Computed values

The (01-15) surface of η-Hf3N2 (space group R-3m) was studied in DFT-r2SCAN (remark: on (01−15), next to Hf), where its barrier to splitting adsorbed H2 in r2SCAN equals 0.04 eV, its energy of H2's fragments side by side in r2SCAN equals -1.79 eV and its transition-state energy for splitting H2 in r2SCAN equals -0.15 eV. Within DD-r²SCANH with spin-orbit coupling, Cd4 S5 Zn1 (space group #186) is found to have a calculated band gap of 2.8 eV. Within DFT-r2SCAN, Fe1 Ge3 Lu8 O20 (space group #1) is found to have a largest atomic moment of 2.87 μB, a magnetisation of 0.00 T and a lead of parallel spins over the best other order of -3 meV per magnetic atom. Ag2 Cu1 Na1 Te2 (space group #12) was studied in DFT-r2SCAN, where its formation energy equals -0.3 eV per atom. Within DFT-r2SCAN, Ba17MgCr12S36 (space group P1) is found to have a density of 4.37 g/cm³, an energy above competing phases of 45 meV/atom and a cohesive energy of 4.55 eV/atom. Within DFT-HSE06, chalcopyrite LiInTe2 (space group I-42d) is found to have a calculated least direct gap of 2.32 eV and a calculated band gap with spin-orbit coupling of 2.02 eV. Experiment gives it a band gap of 1.46 eV (chalcopyrite). The (001) surface plane of Fe1 Mn2 Pb3 (space group #65) was studied in RPBE, where its adsorption energy of H by RPBE equals -0.61 eV, its adsorption energy of N by RPBE equals -0.57 eV and its adsorption energy of H less that of N by RPBE equals -0.037 eV. SrMg2 Laves phase was studied in DFT-r2SCAN, where its net magnetic moment equals 0.0 μB per atom.